First-principles data

## InGaZnO4 (amorphous, quench rate = 270 K/ps), Ga atom (bonded to 5 O; to 4 O without the defect; 2.47 Å from the defect) at interstitial H (charge +1; as a hydroxyl; nearest metals Ga at 2.3 Å, Ga at 2.5 Å, In at 3.2 Å, Ga at 3.4 Å and In at 3.5 Å)
HSE06 on r2SCAN geometries results
remark: such values missed their lab check; a learned potential made the glass; includes a lasting rearrangement of the glass
⁷¹Ga QCC (C_Q): 20.5 MHz

## Ga2O3 in the amorphous phase, Ga atom (bonded to 4 O at 1.83 to 1.93 Å), defect-free, melt-quenched sample 1
r2SCAN with semicore states results
remark: such values missed their lab check; a learned potential made the glass
⁷¹Ga QCC (C_Q): -12.6 MHz